monoclinic CuBOSe [Cc] by HISS+SOC -> calculated bandgap 2.79 eV
LaLuCu2O2Te2 [P4mm] by DD-PBE0 -> calculated bandgap 1.86 eV
hexagonal Mg$_3$BAsO$_3$ [P6$_3$/mmc] by PBEsol -> calculated bandgap 0.77 eV
tetragonal Sc-Ta-Ti-Fe compound ScTaTiFe$_3$ [I4/mmm] by EV93 -> calculated bandgap 0.00 eV
rhombohedral lithium scandium tin oxide (LiScSn$_2$O$_6$) [R3] by PBEsol -> calculated bandgap 2.67 eV
rhombohedral ScAgSeTe [R$\bar{3}$m] by DD-r²SCANH -> calculated bandgap 1.66 eV
aluminum nitride (AlN) by WC -> calculated bandgap 4.19 eV [experiment: band gap 6.2 eV (2H, 300 K)]
SrCa2As2P [Amm2] by HSE06 -> calculated bandgap 0.64 eV
trigonal ordered In$_{0.25}$Al$_{0.75}$Sb$_{0.25}$As$_{0.75}$ [P3m1] by HISS+SOC -> calculated bandgap 1.22 eV
Y2Si2O7 [Fd-3m] by HSE06 -> calculated bandgap 6.73 eV
rhombohedral Ge [R$\bar{3}$m] by HSEsol (remark: doubtful) -> calculated bandgap 0.00 eV
trigonal Ga$_5$AlP$_5$As [P3m1] by PBEsol -> calculated bandgap 1.16 eV
tetragonal strontium tin selenide (SrSnSe$_2$) [P4/mmm] by LDA -> calculated bandgap 0.00 eV
tetragonal aluminum selenide (Al$_2$Se$_5$) [I4/m] by evGW0@r²SCAN -> calculated bandgap 2.74 eV
cubic Mn-In compound MnIn$_4$ [Im$\bar{3}$m] by HSE06 -> calculated bandgap 0.00 eV
cubic barium gallium niobium oxide (Ba$_2$GaNbO$_6$) [Fm$\bar{3}$m], under biaxial strain of -3% in the (111) plane by optB88-vdW -> calculated bandgap 3.23 eV
L10 FePt by GW (G0W0 from PBEsol) -> calculated bandgap 0.00 eV
TlGaAlP3 [P3m1] by M06-2X -> calculated bandgap 3.71 eV
trigonal lead selenide (PbSe) [P3m1] by r²SCANh -> calculated bandgap 0.72 eV [experiment: PbSe (cubic, Fm-3m): band gap 0.28 eV (direct)]
triclinic CuGeF$_6$ [P$\bar{1}$], under biaxial strain of -1.5% in the (001) plane by GW (G0W0 from HSE06) -> calculated bandgap 8.59 eV
monoclinic Tl$_4$AgBr$_3$I$_2$ [C2/m], using the Tl$_4$InBr$_3$I$_2$ cell parameters by r2SCAN -> calculated bandgap 2.57 eV
trigonal Ta-Ti-Mo compound TaTiMo$_4$ [P$\bar{3}$m1] by rSCAN -> calculated bandgap 0.00 eV
rhombohedral silver zirconium chloride (Ag$_2$ZrCl$_6$) [R$\bar{3}$] by M08-SO -> calculated bandgap 6.93 eV
cubic zirconium ruthenium silicide (ZrRu$_2$Si) [Fm$\bar{3}$m], ε_[001] = -1%, uniaxial by LC-ωPBE -> calculated bandgap 5.01 eV